triclinic Ag2Te4O11 [#2]; DFT-HSE06; calculated Eg (direct) 2.95 eV; calculated band-gap energy (incl. SOC) 2.79 eV; calculated smallest same-k valence-to-conduction gap with SOC 2.93 eV
orthorhombic AlS [#58]; DFT-HSE06; calculated Eg (direct) 2.68 eV; calculated band-gap energy (incl. SOC) 2.58 eV